Simulation summary

## hydroxylated α-Al2O3 (0001) facet with bridge-bonded OH at a surface concentration of 15.3/nm², C atom (in CH3In; bonded to 3 H and In) of the adsorbed product of the step O-H* + O-InMe2* → (O)2InMe* + CH4 (earlier: InMe3 binds at O-H and loses Me as CH4), areal coverage of 0.73 per square nanometer
PBEsol ΔSCF on r2SCAN+rVV10 geometries results
remark: not checked against measurements; the product may have lower forms
chemical shift ΔEb of the C 1s core level relative to C with 3 H and one In as bonded neighbours in an isolated In(CH3)3 molecule: -0.83 eV

## clean monoclinic ZrO2(-111) surface, C atom (bonded to 2 C and F, and to Zr of the surface) of intact adsorbed hexafluorobutadiene, areal coverage of 0.75 per square nanometer
r2SCAN ΔSCF on r2SCAN+rVV10 geometries results
remark: not checked against measurements; at best metastable, as a reacted form is lower
C 1s CLS vs. gaseous C4F6 (C bonded to 2 C and F): -3.14 eV
initial-state part of the C 1s shift (relative to C bonded to 2 C and F in gaseous C4F6): -1.35 eV
final-state (screening) part of the C 1s shift (relative to C bonded to 2 C and F in gaseous C4F6): -1.79 eV

## nitrided SiO2/4H-SiC(11-20), C atom (bonded to 4 Si at 1.83 to 1.91 Å; 2.2 Å from the defect's centre; 2.2 Å into the 4H-SiC from the interface) at interstitial H (charge -1; 3.7 Å into the 4H-SiC from the interface) in a stack
HSE06 ΔSCF results
remark: atoms' shifts narrowly missed their lab check; one small model of the interface
C 1s core-level shift (CLS) referenced to the same atom in the defect-free cell: -0.70 eV

## clean (0001) surface of β-Si3N4, C atom (in C12H9Co2O6; bonded to C and 2 Co, and to Si of the surface) of reacted dicobalt hexacarbonyl tert-butylacetylene (split into C12H9Co2O6 (on N and Si) and H (on N)), areal coverage of 0.67 per square nanometer
r2SCAN ΔSCF on r2SCAN+rVV10 geometries results
remark: not checked against measurements; the surface is metastable, as it has a lower form; other products may be lower
core-level C 1s binding-energy shift (relative to C bonded to H, C and 2 Co in gaseous CCTBA): -1.35 eV
initial-state part of the C 1s shift (relative to C bonded to H, C and 2 Co in gaseous CCTBA): -0.25 eV
final-state (screening) part of the C 1s shift (relative to C bonded to H, C and 2 Co in gaseous CCTBA): -1.10 eV

## hydroxylated m-HfO2(-111) with terminal and bridging OH coverages of 2.3 and 2.3 nm⁻², C atom (in C3H9HfNO; bonded to 3 H and N) of the adsorbed product of the step (O)2Hf(NEtMe)2* + H2O → (O)2Hf(NEtMe)(OH)* + HNEtMe (earlier: Hf(NEtMe)4 binds at O-H and loses NEtMe as HNEtMe, then the grafted group loses NEtMe as HNEtMe to another O-H), areal coverage of 0.76 per square nanometer
HSE06 ΔSCF on r2SCAN+rVV10 geometries results
remark: not checked against measurements; the product may have lower forms
C 1s binding-energy shift relative to gas-phase Hf(NEtMe)4 (C bonded to 3 H and N), averaged over 4 atoms of this kind: -0.17 eV

## clean (110) surface of NiAl, C atom (bonded to 3 H and N; one of 8 alike) of intact adsorbed Zr(NMe2)4, areal coverage of 1.08 per square nanometer
PBEsol ΔSCF on r2SCAN+rVV10 geometries results
remark: not checked against measurements
core-level C 1s binding-energy shift (relative to C bonded to 3 H and N in gaseous Zr(NMe2)4, a mean over 8 such atoms, after adding the adsorbate-free surface's work function): -0.76 eV

## bare β-Ga2O3(010), C atom (bonded to 3 H and C; C-C 1.52 Å) of intact adsorbed acetylacetone (enol), coverage 0.73 per nm²
HSE06 ΔSCF on r2SCAN+rVV10 geometries results
remark: not checked against measurements; the surface is metastable, as it has a lower form; at best metastable, as a reacted form is lower; a bond of the surface opens
ΔBE(C 1s) vs. C bonded to 3 H and C in Hacac(g) (heavy neighbor at 1.49 Å): -1.28 eV

## Ru(0001), with a quarter layer of O in hcp hollows (2×2), C atom (bonded to 3 H and C; C-C 1.53 Å; one of 3 alike) of intact adsorbed Hf(NEtMe)4, coverage 0.57 per nm²
PBEsol ΔSCF on r2SCAN+rVV10 geometries results
remark: not checked against measurements; the hole is probably overscreened in this small cell; a charge-transfer final state, so the main line may lie higher
core-level C 1s binding-energy shift (relative to C bonded to 3 H and C in gaseous Hf(NEtMe)4, after adding the adsorbate-free surface's work function): 0.83 eV

## OH-terminated α-cristobalite SiO2(101) bearing 4.9 single Si–OH groups per square nanometer, C atom (in C9H22N3, which has no bond to the surface; bonded to H, N and 2 C; one of 2 alike) of reacted N,N'-diisopropyl-N'',N''-dimethylguanidine (turned into C9H22N3 (with H from the slab, with no bond to the surface)), areal coverage of 0.61 per square nanometer
PBEsol ΔSCF on r2SCAN+rVV10 geometries results
remark: not checked against measurements; other products may be lower
core-level C 1s binding-energy shift (relative to C bonded to H, N and 2 C in gaseous Hguan, a mean over 2 such atoms): 0.94 eV

## clean (100) surface of TiN, C atom (in C5H5; bonded to H and 2 C; C-C 1.39 to 1.43 Å; one of 2 alike) of reacted NiCp2 (split into C5H5Ni (on N) and C5H5 (on Ti)), areal coverage of 0.86 per square nanometer
r2SCAN ΔSCF on r2SCAN+rVV10 geometries results
remark: not checked against measurements; other products may be lower
C 1s BE shift from C with 4 bonded H neighbors in CH4 vapor (WF of the adsorbate-free surface added): -4.24 eV
C 1s binding-energy shift excluding final-state relaxation, with the pre-adsorption surface work function added (reference: C bonded to 4 H in gas-phase CH4): -0.67 eV
final-state (FS) term of the C 1s CLS (ref. C bound to 4 H in CH4 gas, adsorbate-free surface WF added): -3.57 eV

## Ge(100)-(2×1), with one OH and one H on each dimer, and every OH on the same side of the row, C atom (in C9H17N2Zr; bonded to 3 H and N; one of 4 alike) of the adsorbed product of the step O-H* + ZrCp(NMe2)3 → O-Zr(C5H5)(NMe2)2* + HNMe2, coverage 0.78 per nm²
PBEsol ΔSCF on r2SCAN+rVV10 geometries results
remark: not checked against measurements; the product may have lower forms
ΔEB(C 1s) vs. gas-phase CpZr[N(CH3)2]3 (C bonded to 3 H and N): -0.98 eV

## bare W(110) surface, C atom (bonded to N and 2 C, and to W of the surface; C-N 1.41 Å, C-C 1.42 to 1.45 Å, C-surface W 2.20 Å) of intact adsorbed benzotriazole, areal coverage of 0.88 per square nanometer
r2SCAN ΔSCF on r2SCAN+rVV10 geometries results
remark: not checked against measurements
core-level C 1s binding-energy shift (relative to C bonded to N and 2 C in gaseous benzotriazole, 1.38, 1.40 and 1.41 Å from its heavy neighbours, after adding the adsorbate-free surface's work function): -0.82 eV
initial-state part of the C 1s shift (relative to C bonded to N and 2 C in gaseous benzotriazole, 1.38, 1.40 and 1.41 Å from its heavy neighbours, after adding the adsorbate-free surface's work function): 2.12 eV
final-state (screening) part of the C 1s shift (relative to C bonded to N and 2 C in gaseous benzotriazole, 1.38, 1.40 and 1.41 Å from its heavy neighbours, after adding the adsorbate-free surface's work function): -2.94 eV